Bi (01$\bar{1}$2) [R$\bar{3}$m] on ZrSiO$_4$ (110) [I4$_1$/amd]
functional: r2SCAN+rVV10
remark: this method failed a lab check: work of separation
work of separation: 0.33 J/m2

polar orthorhombic hafnia-type HfO$_2$ (110) covered by Cr (110)
functional: r2SCAN+rVV10
remark: this method failed a lab check: a work of adhesion's change between two substrates
work of separation: 2.26 J/m2
adhesion energy W$_{ad}$ (capped at twice the metal's surface energy): 2.26 J/m2
equilibrium wetting angle θ$_{eq}$: 106 °

CoSb on a ZrO$_2$ substrate
functional: r2SCAN with HSE06 band edges
remark: a learned potential made the glass; doubtful
p-type SBH: 3.218 eV

RuSb$_2$ (010) [Pnnm]/InAs (110) [F$\bar{4}$3m] interface
functional: r2SCAN+rVV10 with HSE06 band edges
hole barrier from RuSb$_2$ into InAs: -0.18 eV
electron barrier from InAs into RuSb$_2$: 0.05 eV